Calculated properties

formula; space group; system; theory; surface formation energy [J m-2]
(0001) AgSnCl3 surface; R-3, #148; 12.0 Å film; AM05; 0.00